Mn2SSe2, sheet, two layers, turned 180°, Se over S
functional: SOGGA
average DOS within approximately ±0.2 eV of the Fermi level: 0.445 states/eV per atom
spin polarisation in the vicinity of the Fermi level: 28.82 %
maximum local spin moment: 3.743 Bohr magnetons

Zr-Ni-Au-Al compound ZrNiAuAl in P-3m1, trigonal
functional: r2SCAN meta-GGA
E_f: -0.6 eV/atom

Hf-Sc-Cu-Au compound Hf2Sc4CuAu in Pmmm, orthorhombic, superlattice period 1 + 1
functional: PET-OMat-S (machine-learned potential)
E_f: -0.2 eV/atom

Ti-Fe-Al compound TiFe2Al in P4/mmm, tetragonal
functional: r2SCAN meta-GGA
net spin moment: 0.2 μB/atom
lab value: TiFe2Al (phase not stated): saturation moment per atom = 0.0275 μB (4.2 K)

Co2Ir2Rh in P4/m, 1 + 1 superlattice
functional: PET-OMat-S (machine-learned potential)
bulk elastic modulus: 209 GPa

ordered Hf0.5Ti0.5Cr2 in F-43m, cubic, superlattice period 1 + 1
functional: HISS
transverse wave speed cT in a polycrystalline solid: 2.554 km/s
θD from elastic constants: 360.1 K

Au-Ag-In compound Au4AgIn in Cmmm, orthorhombic
functional: mBEEF
remark: doubtful: it includes the strain energy of another functional's geometry
E_f: -0.1 eV/atom

CuInSeS in Pmm2, orthorhombic, superlattice period 1 + 1
functional: DFT (PBEsol)
θD from elastic constants: 252.1 K